{"formula": "Al2SbAs", "sg": "Cmmm", "case": "3 + 3 superlattice", "xc": "r²SCAN+D4", "median energy of the optical transitions [eV]": 4.316}